Simulation summary

Formula & Space group & System & Theory & Result \\
\hline
Cr$_{3}$Pd$_{2}$ & Fmmm & - & HSE & density of states within about 0.4 eV of the Fermi level 0.713 states/eV per atom \\
LuCuO2 & P63/mmc & on the lattice of YCuO2 & TPSSh & computed band gap 3.25 eV \\
ZnGa$_{2}$GeO$_{6}$ & P$\bar{3}$m1 & - & r2SCAN+D3(BJ) & volume 11.0 Å³ per atom \\
K2NaSc3Se6 & No. 8 & - & r²SCAN & mean electronic relative permittivity 5.899; long-wavelength refractive index (mean over directions) 2.429 \\